Simulation summary

Task: estimate the r²SCAN result for an O atom (bonded to 1 In and 2 Ga; 3.20 Å from the defect) at an O vacancy (charge 0; the missing O was bonded to 3 In and 1 Ga; nearest metals Ga at 1.4 Å, In at 1.9 Å, In at 2.2 Å, In at 2.6 Å and Ga at 3.4 Å) in InGaZnO4 in the amorphous phase (remark: such values missed their lab check; a learned potential made the glass).
Answer: ¹⁷O QCC (C_Q) 2.85 MHz and EFG asymmetry parameter η 0.75